Simulation summary

SnCuMg2 [P21/m, #11] by r2SCAN -> interband ε2 at 0.5 eV 67, interband ε2 at 0.75 eV 45, interband ε2 at 1 eV 31, interband ε2 at 1.25 eV 27, interband ε2 at 1.5 eV 24, interband ε2 at 2 eV 26
MnLa3SrLiO8 [Amm2, #38] by r2SCAN+U -> atomic volume 13 Å3/atom
PrNa3I6 [C2, #5] by r2SCAN+rVV10 -> me* 1.50 m0
Sn2SeS [Pmc21, #26] by r2SCAN+rVV10 shifted to the HSE06 gap -> calculated absorption onset energy minus bandgap 0.58 eV, photon energy at which the direct absorption coefficient reaches 10 μm⁻¹ 1.95 eV, direct contribution to the absorption coefficient at 589 nm 26 per μm, theoretical maximum power conversion efficiency of a 0.5 μm thick solar cell from direct absorption 16.8 %
CuGe2As3 [Imm2] by r2SCAN -> ρλ along the worst axis 281 ×10⁻¹⁶ Ω m²
Ir2Y3Ge2 [Pbcm, #57] by r2SCAN -> magnetic polarization J 0.051 T, spin polarization at EF 12 %
C9H16ClCuNO8 [P-1, #2] by r2SCAN+rVV10 -> number of electrons in occupied 2p states per N atom 2.6, centre of gravity of the occupied N 2p states with respect to the top of the valence band -6.15 eV, number of electrons in occupied 1s states per H atom 0.5, centre of gravity of the occupied H 1s states with respect to the top of the valence band -6.52 eV, number of electrons in occupied 3d states per Cu atom 9.2, centre of gravity of the occupied Cu 3d states with respect to the top of the valence band -1.87 eV
Zr4SnSiC2 [P-6m2] by r2SCAN -> elastic modulus c11 257 GPa, elastic modulus c12 73.3 GPa, elastic modulus c13 99.4 GPa, elastic modulus c33 269 GPa, elastic modulus c44 105 GPa
Rb2Te [P63/mmc, #194] by r2SCAN+rVV10 shifted to the HSE06 gap -> no(589 nm) 2.23, RI at 589 nm (along c) 2.17
GaIr5Ta4 [Pmmm, #47] by r2SCAN -> wavelength of the dip in reflectivity 720 nm, R_min at the reflectivity dip 42 %
Al5AuV6 [Immm, #71] by r2SCAN -> logarithmic volume derivative of the magnetic moment 1.68, incompressibility K 125 GPa
TiHfN2 [P63/mmc, #194] by HSE06 -> calculated E_gap 0.0 eV
GaK3Cl6 [Cmc21, #36] by r2SCAN+rVV10 -> centre of gravity of the occupied Cl 3p states with respect to the top of the valence band -2.01 eV
Rh3GaO6 [P2/m, #10] by r2SCAN -> principal component of the electric field gradient at the gallium site 9.62 ×10²¹ V/m², quadrupole asymmetry parameter for gallium 0.07, absolute value of eQV_zz/h at the gallium nucleus 39.8 MHz, highest Ga NQR frequency 19.9 MHz
RuRh2O6 [P42/mnm, #136] by r2SCAN -> principal component of the electric field gradient at the rhodium site -4.30 ×10²¹ V/m², quadrupole asymmetry parameter for rhodium 0.39, principal component of the electric field gradient at the ruthenium site 15.6 ×10²¹ V/m², quadrupole asymmetry parameter for ruthenium 0.97, absolute value of eQV_zz/h at the ruthenium nucleus 174 MHz, highest Ru NQR frequency 46.1 MHz
SnSc [Pnma, #62] by r2SCAN -> DOS at EF 0.50 per eV per atom